Simulation summary

- Sr₂CoTaO₆ in Fm3̄m: TASK absorption edge at α = 10 μm⁻¹ 3.184 eV, reflectivity at 589 nm 18.18 %, real refractive index (589 nm) 2.482, Im(ñ) at 589 nm 0.102, real refractive index (193 nm) 2.348, Im(ñ) at 193 nm 1.440
- CsMg₃ZnPAs₂ in Pmm2, -1.5% (010) biaxial strain, out-of-plane dimension fixed: DFT-PBEsol absorption edge at α = 10 μm⁻¹ 2.318 eV, reflectivity at 589 nm 33.33 %, real refractive index (589 nm) 3.700, Im(ñ) at 589 nm 0.327, real refractive index (193 nm) 0.982, Im(ñ) at 193 nm 1.987
- Mg₃Nb₂O₈ in C2/m, uniaxial strain ∥ [100]: -3%, transverse dimensions constant: DFT-PBEsol absorption edge at α = 10 μm⁻¹ 4.845 eV, reflectivity at 589 nm 13.20 %, real refractive index (589 nm) 2.141, Im(ñ) at 589 nm 0.000, real refractive index (193 nm) 2.254, Im(ñ) at 193 nm 1.053
- ZrSnSi₂O₈ in I4̄, +3% (001) biaxial strain, out-of-plane dimension fixed: DFT-HSE06 absorption edge at α = 10 μm⁻¹ 4.755 eV, reflectivity at 589 nm 11.13 %, real refractive index (589 nm) 2.001, Im(ñ) at 589 nm 0.000, real refractive index (193 nm) 2.192, Im(ñ) at 193 nm 0.427
- SiC₂N₄ in Pn3̄m, +3.6% biaxial strain parallel to (111): DFT-HSE06 absorption edge at α = 10 μm⁻¹ 5.725 eV, reflectivity at 589 nm 5.550 %, real refractive index (589 nm) 1.616, Im(ñ) at 589 nm 0.000, real refractive index (193 nm) 2.265, Im(ñ) at 193 nm 1.145
- zinc-blende MgSe, -3% biaxial strain parallel to (001): DSH absorption edge at α = 10 μm⁻¹ 5.454 eV, reflectivity at 589 nm 11.86 %, real refractive index (589 nm) 2.050, Im(ñ) at 589 nm 0.000, real refractive index (193 nm) 3.232, Im(ñ) at 193 nm 0.743; vs expt.: unstrained MgSe (phase not stated): refractive index 2.42 (at 589 nm)
- TlVBr₆ in F4̄3m: HSEsol absorption edge at α = 10 μm⁻¹ 1.721 eV, reflectivity at 589 nm 50.25 %, real refractive index (589 nm) 2.724, Im(ñ) at 589 nm 2.835, real refractive index (193 nm) 1.441, Im(ñ) at 193 nm 1.383
- C₄O₆ in P2₁/c: rVV10 absorption edge at α = 10 μm⁻¹ 3.732 eV, reflectivity at 589 nm 8.909 %, real refractive index (589 nm) 1.851, Im(ñ) at 589 nm 0.000, real refractive index (193 nm) 1.829, Im(ñ) at 193 nm 0.074
- LaF₃ in P6₃/mmc: GW (G0W0@PBEsol) absorption edge at α = 10 μm⁻¹ 11.10 eV, reflectivity at 589 nm 5.078 %, real refractive index (589 nm) 1.582, Im(ñ) at 589 nm 0.000, real refractive index (193 nm) 1.657, Im(ñ) at 193 nm 0.000; vs expt.: LaF3 (P-3c1): refractive index 1.639 (single crystal, at 325 nm, 300 K)
- LiBa₄Bi₃O₁₂ in Im3̄m: GW (G0W0@r²SCAN) absorption edge at α = 10 μm⁻¹ 3.407 eV, reflectivity at 589 nm 14.36 %, real refractive index (589 nm) 2.220, Im(ñ) at 589 nm 0.000, real refractive index (193 nm) 2.217, Im(ñ) at 193 nm 0.468
- InWN₃ in Pmc2₁, +3% (001) biaxial strain, out-of-plane dimension fixed: AK13 absorption edge at α = 10 μm⁻¹ 2.120 eV, reflectivity at 589 nm 36.19 %, real refractive index (589 nm) 3.966, Im(ñ) at 589 nm 0.449, real refractive index (193 nm) 1.945, Im(ñ) at 193 nm 1.575
- SrSnO₃ in Imma, +2% (100) biaxial strain, out-of-plane dimension fixed: DFT-PBEsol absorption edge at α = 10 μm⁻¹ 2.765 eV, reflectivity at 589 nm 17.87 %, real refractive index (589 nm) 2.451, Im(ñ) at 589 nm 0.168, real refractive index (193 nm) 2.386, Im(ñ) at 193 nm 0.743